Computed values

When Nb on Si's site in diamond cubic Si [Fd-3m] (charge -1, spin 1, about Td symmetry, nucleus: Nb with 4 Si at 2.50 Å, part of the defect and with the most spin) is calculated with r2SCAN on HSE06 geometries (remark: transition-metal guests' couplings missed their lab check; the orbital term is left out, and may be large; in a test radical the isotropic part was over 25% off the all-electron value), the axial part (A∥ − A$_{iso}$)/2 of the niobium-93 hyperfine tensor is 0.00 MHz.